La₄Co₃O₉ (Pnma) by r²SCAN → max. atomic moment 2.38 μB, saturation magnetic polarisation Js 0.00 T, energetic preference for ferromagnetism over the lowest-lying alternative ordering -93 meV per magnetic atom
CoTiAs₂O₆ (C2/c) by r²SCAN+U → max. atomic moment 2.56 μB, saturation magnetic polarisation Js 0.00 T, energetic preference for ferromagnetism over the lowest-lying alternative ordering -3 meV per magnetic atom
FeV2S4 (C2/m) by r²SCAN → max. atomic moment 3.34 μB, saturation magnetic polarisation Js 0.00 T, absolute spin polarisation at the Fermi level 100 %, energetic preference for ferromagnetism over the lowest-lying alternative ordering -53 meV per magnetic atom
AgCrF4 (P21/c) by HSE06 (remark: the magnetic order is undecided) → max. atomic moment 2.39 μB, saturation magnetic polarisation Js 0.00 T
Ag₃InCl₈ (C2/m) by r²SCAN+rVV10 (remark: the magnetic order is undecided) → max. atomic moment 0.28 μB, saturation magnetic polarisation Js 0.08 T, absolute spin polarisation at the Fermi level 99 %, energetic preference for ferromagnetism over the lowest-lying alternative ordering 0.0 meV per magnetic atom
Tl₂NpF₆ (Cmcm) by r²SCAN → max. atomic moment 2.57 μB, saturation magnetic polarisation Js 0.00 T, energetic preference for ferromagnetism over the lowest-lying alternative ordering -2 meV per magnetic atom
BaCoTeO₆ (P312) by r²SCAN+U → max. atomic moment 0.96 μB, saturation magnetic polarisation Js 0.00 T, energetic preference for ferromagnetism over the lowest-lying alternative ordering -1 meV per magnetic atom
Ag₁₈RuN₆Se₅O₁₈ (P3) by r²SCAN → max. atomic moment 0.76 μB, saturation magnetic polarisation Js 0.00 T, energetic preference for ferromagnetism over the lowest-lying alternative ordering -2 meV per magnetic atom
EuPd₃O₄ (Pm3̄n) by r²SCAN → max. atomic moment 6.39 μB, saturation magnetic polarisation Js 0.76 T, absolute spin polarisation at the Fermi level 63 %, energetic preference for ferromagnetism over the lowest-lying alternative ordering 6 meV per magnetic atom
TiFePt2 (I4/mmm) by r²SCAN → max. atomic moment 3.04 μB, saturation magnetic polarisation Js 0.54 T, absolute spin polarisation at the Fermi level 19 %, energetic preference for ferromagnetism over the lowest-lying alternative ordering 105 meV per magnetic atom
WMo₇Br₁₆Cl₈ (Cm) by r²SCAN+U+rVV10 → max. atomic moment 2.12 μB, saturation magnetic polarisation Js 0.00 T, energetic preference for ferromagnetism over the lowest-lying alternative ordering -140 meV per magnetic atom
FeB2 (Pmmn) by r²SCAN → max. atomic moment 0.46 μB, saturation magnetic polarisation Js 0.00 T, absolute spin polarisation at the Fermi level 0.00 %, energetic preference for ferromagnetism over the lowest-lying alternative ordering -14 meV per magnetic atom
GdCoAl5 (P4/mmm) by r²SCAN → max. atomic moment 7.13 μB, saturation magnetic polarisation Js 0.00 T, absolute spin polarisation at the Fermi level 0.00 %, energetic preference for ferromagnetism over the lowest-lying alternative ordering -31 meV per magnetic atom
Cu8Ti15SbO40 (P1) by HSE06 → max. atomic moment 0.77 μB, saturation magnetic polarisation Js 0.09 T, energetic preference for ferromagnetism over the lowest-lying alternative ordering -2 meV per magnetic atom
WSi₃₁ (Cm) by r²SCAN (remark: the magnetic order is undecided) → max. atomic moment 1.02 μB, saturation magnetic polarisation Js 0.04 T, energetic preference for ferromagnetism over the lowest-lying alternative ordering -3 meV per magnetic atom
Li₄Ni₃Mn₃W₂O₁₆ (Cm) by r²SCAN+U → max. atomic moment 3.29 μB, saturation magnetic polarisation Js 0.04 T, energetic preference for ferromagnetism over the lowest-lying alternative ordering -28 meV per magnetic atom